| Compound | System | Theory | Remark | Result |
|---|---|---|---|---|
| added oxygen atom in amorphous Ta50Si20N30 | strongest binding site in one cell, Ta neighbor distances 2.06/2.16/2.16/2.17 Å | r2SCAN | a most stable site has a host atom moved to another place, and a lower one may have been missed; a learned potential made the glass | lowest of the three O vibrational frequencies with host atoms fixed 426 1/cm; ν2 of O (fixed host, ν1 ≤ ν2 ≤ ν3) 470 1/cm; oxygen vibrational wavenumber in the fixed host (highest of three modes) 541 1/cm |
| interstitial oxygen beneath the stepped Rh(211) surface | O adlayer at 9.9 at./nm² (7 at./cell), most weakly held atom buried at its energetically preferred site 2.15–4.3 Å down, rest of the layer still on the surface | rev-vdW-DF2 | - | lowest of the three vibrational frequencies of O (host atoms fixed) 568 1/cm; ν_mid(O) (middle of 3 modes, fixed host) 578 1/cm; ν_max(O) (highest of 3 modes, fixed host) 592 1/cm |
| added oxygen atom in amorphous Ti47N33O20 | strongest binding site in one cell, Ti neighbor distances 1.97/1.98/2.08/2.19 Å | r2SCAN | a most stable site has a host atom moved to another place, and a lower one may have been missed; a learned potential made the glass | lowest of the three O vibrational frequencies with host atoms fixed 334 1/cm; ν2 of O (fixed host, ν1 ≤ ν2 ≤ ν3) 449 1/cm; oxygen vibrational wavenumber in the fixed host (highest of three modes) 519 1/cm |